DFT results

a Ga dangling bond (backed by three N) with added Cl near the interface of SiO2 on the polar faces of GaN, 0.7 Å into the GaN from interface 1, the Ga face, (0001), of GaN against SiO2 by TASK (remark: one site in one model; shallow levels aren't counted; a lower structure may be missing; the passivant also bonds to other atoms) → equilibrium defect charge state across the full band gap of GaN 0.00 e
N dangling bond (backed by two Si and one Ga) with added H near the interface of Si3N4 on the polar faces of GaN, 1.4 Å into amorphous Si₃N₄ from interface 1 (Ga face, (0001), of GaN) by DFT-HSE06 (remark: one site in one model; shallow levels aren't counted; a lower structure may be missing) → equilibrium defect charge state across the full band gap of GaN 0.00 e
interstitial H near the interface of Al2O3 on GaN(0001), 5.1 Å into the amorphous Al2O3 from interface 1, the Ga face, (0001), of GaN against Al2O3, bonded to 1 O at charge +1, bonded to 1 Al at charge -1 by DFT-r2SCAN (remark: one site in one model; shallow levels aren't counted; includes a wider rearrangement of the stack) → equilibrium defect charge state across the full band gap of GaN 1 e